First-principles data

r2SCAN+rVV10 with PBEsol's Born charges and ε∞ predicts that perovskite (SrTiO₃)_4 containing 1 substitutional Hf at Ti positions (single-domain (110) thin film, 0% in-plane biaxial strain, P1 structure, pseudocubic notation with a ≤ b, 0 K, strain held fixed) (remark: this method missed its lab check; for one orientation of the dopants; seems to include a switch that may be irreversible; the cell is polar, so this may be a frozen ferroelectric's response; r2SCAN+rVV10 missed a lab check of how strain shifts anatase's soft mode; omits the quantum motion that keeps real SrTiO3 non-polar) has a polarization induced by 1 MV/cm (normal to the film, in the softer sense) of 30.22 μC/cm² and an energy density stored at 1 MV/cm (normal to the film, in the softer sense) of 5.92 J/cm³. DFT-LDA gives Al-doped rutile TiO₂ with 2 Al replacing Ti and 1 O vacancy per 16 formula units (lowest arrangement found, (110) film at -1% biaxial strain, space group Fmm2, the ideal rutile cell's axes a ≤ b, single domain at 0 K and fixed strain) (remark: the same calculation in r2SCAN+rVV10 missed its lab check; the rutile cell can't hold a distortion that may lower it; functionals disagree on how polar it is; for one orientation of the dopants; the cell is polar, so this may be a frozen ferroelectric's response; r2SCAN+rVV10 missed a lab check of how strain shifts anatase's soft mode; undoped rutile TiO2 comes out much too soft) a polarization induced by 1 MV/cm (normal to the film, in the softer sense) of 13.08 μC/cm² and an energy density stored at 1 MV/cm (normal to the film, in the softer sense) of 5.82 J/cm³. GGA-PBEsol gives Al-doped rutile TiO₂ with 2 Al replacing Ti and 1 O vacancy per 8 formula units (P1 configuration, lowest in energy of those found, (100) film with biaxial strain η = +1%, ideal rutile setting, single domain at T = 0 K and constant strain) (remark: the same calculation in r2SCAN+rVV10 missed its lab check; r2SCAN+rVV10 missed a lab check of how strain shifts anatase's soft mode; undoped rutile TiO2 comes out much too soft) a polarization induced by 1 MV/cm (normal to the film, in the softer sense) of 2.49 μC/cm² and an energy density stored at 1 MV/cm (normal to the film, in the softer sense) of 1.25 J/cm³. GGA-PBEsol gives (Al + F)-doped rutile TiO₂ (8-f.u. cell, 1 Ti replaced with Al, 1 O replaced with F) (fully strained single-domain (101) epilayer on SnO₂, lowest-energy configuration sampled, SG P1, axes as in ideal rutile, at 0 K and constant strain) (remark: the same calculation in r2SCAN+rVV10 missed its lab check; for one orientation of the dopants; the cell is polar, so this may be a frozen ferroelectric's response; r2SCAN+rVV10 missed a lab check of how strain shifts anatase's soft mode; undoped rutile TiO2 comes out much too soft) a polarization induced by 1 MV/cm (normal to the film, in the softer sense) of 7.92 μC/cm² and an energy density stored at 1 MV/cm (normal to the film, in the softer sense) of 3.99 J/cm³. GGA-PBEsol gives rutile TiO2 with 1 Al for Ti and 1 Ta for Ti in 8 formula units (lowest arrangement found, (001) film at +2% biaxial strain, space group Cm, the ideal rutile cell's axes a ≤ b, single domain at 0 K and fixed strain) (remark: the same calculation in r2SCAN+rVV10 missed its lab check; the cell is polar, so this may be a frozen ferroelectric's response; r2SCAN+rVV10 missed a lab check of how strain shifts anatase's soft mode; undoped rutile TiO2 comes out much too soft) a polarization induced by 1 MV/cm (normal to the film, in the softer sense) of 10.14 μC/cm² and an energy density stored at 1 MV/cm (normal to the film, in the softer sense) of 5.09 J/cm³. DFT-LDA gives perovskite SrTiO3 ((111) film at +2% biaxial strain, space group P1, pseudocubic axes a ≤ b ≤ c, single domain at 0 K and fixed strain) (remark: the same calculation in r2SCAN+rVV10 missed its lab check; functionals give different space groups; seems to include a switch that may be irreversible; the cell is polar, so this may be a frozen ferroelectric's response; r2SCAN+rVV10 missed a lab check of how strain shifts anatase's soft mode; omits the quantum motion that keeps real SrTiO3 non-polar) a polarization induced by 1 MV/cm (normal to the film, in the softer sense) of 34.09 μC/cm² and an energy density stored at 1 MV/cm (normal to the film, in the softer sense) of 7.00 J/cm³. r2SCAN+rVV10 with PBEsol's Born charges and ε∞ gives perovskite SrTiO3 with 1 La for Sr and 1 Al for Ti in 4 formula units (lowest arrangement found, (001) film at -3% biaxial strain, space group P2, pseudocubic axes a ≤ b, single domain at 0 K and fixed strain) (remark: this method missed its lab check; for one orientation of the dopants; r2SCAN+rVV10 missed a lab check of how strain shifts anatase's soft mode; omits the quantum motion that keeps real SrTiO3 non-polar) a polarization induced by 1 MV/cm (normal to the film, in the softer sense) of 9.15 μC/cm² and an energy density stored at 1 MV/cm (normal to the film, in the softer sense) of 4.24 J/cm³. r2SCAN+rVV10 with PBEsol's Born charges and ε∞ predicts that Mg-doped rutile TiO₂ with 1 Mg replacing Ti and 1 O vacancy per 8 formula units ((110) film, biaxial strain η = 0%, minimum-energy configuration among those sampled, Cm space group, ideal rutile coordinates with a ≤ b, single domain, strain-clamped, at 0 K) (remark: this method missed its lab check; for one orientation of the dopants; the cell is polar, so this may be a frozen ferroelectric's response; r2SCAN+rVV10 missed a lab check of how strain shifts anatase's soft mode; undoped rutile TiO2 comes out much too soft) has a polarization induced by 1 MV/cm (normal to the film, in the softer sense) of 7.64 μC/cm² and an energy density stored at 1 MV/cm (normal to the film, in the softer sense) of 4.12 J/cm³. r2SCAN+rVV10 with PBEsol's Born charges and ε∞ predicts that perovskite (SrTiO₃)_4 containing 3 substitutional Ba at Sr positions (lowest arrangement found, (001) film at -2% biaxial strain, space group P4mm, pseudocubic axes a ≤ b, single domain at 0 K and fixed strain) (remark: this method missed its lab check; for one orientation of the dopants; the cell is polar, so this may be a frozen ferroelectric's response; r2SCAN+rVV10 missed a lab check of how strain shifts anatase's soft mode; omits the quantum motion that keeps real SrTiO3 non-polar) has a polarization induced by 1 MV/cm (normal to the film, in the softer sense) of 2.17 μC/cm² and an energy density stored at 1 MV/cm (normal to the film, in the softer sense) of 1.12 J/cm³.